DFT results

* ErLu2N3 (P-3m1): r²SCAN electron band mass 0.18 m0
* YBSe3 (P21/c): r²SCAN electron band mass 0.95 m0
* monoclinic PaLi2K2Te4 (C2/m): r2SCAN+rVV10 electron band mass 7.20 m0
* triclinic CuCd2As2O8 (P-1): r²SCAN electron band mass 30.00 m0
* rhombohedral Fr2HfB2O6 (R-3m): r²SCAN electron band mass 0.48 m0
* trigonal C9H16O (P31): r2SCAN+rVV10 electron band mass 4.00 m0
* triclinic WSrON2 (P1): r²SCAN electron band mass 0.61 m0
* monoclinic ZnNa2AsH (P21/m): r²SCAN electron band mass 0.30 m0
* La2MnVO6 (P21/c): r2SCAN+U electron band mass 2.00 m0
* monoclinic Co2Ca3Si4O14 (Cm): r2SCAN+U electron band mass 32.00 m0
* trigonal Mo2AgK3O8 (P-3m1): r²SCAN electron band mass 6.00 m0
* triclinic C12H9NO4S2 (P-1): r2SCAN+rVV10 electron band mass 4.00 m0
* trigonal MoInMgF6 (P-31c): r2SCAN+U electron band mass 0.99 m0
* orthorhombic TiRbBr5 (Imm2): r2SCAN+rVV10 electron band mass 12.00 m0
* CdIn6Cl8 (R-3): r2SCAN+rVV10 electron band mass 1.40 m0
* orthorhombic SnGd2S5 (Pbam): r²SCAN electron band mass 0.25 m0